{"compound": "orthorhombic dinickel silicide (Ni2Si)", "space_group": "Pnma", "system": "free-standing [001] nanowire (d = 0.76 nm), wire stoichiometry Ni20Si10, 30 atoms in the 1D unit cell", "method": "RPBE on rescaled r2SCAN geometries", "remark": "not checked against measurements", "formation energy per atom relative to the parent bulk crystal at 0 K [eV per atom]": 0.658, "excess energy normalized by the nominal surface area at 0 K [J/m^2]": 1.81}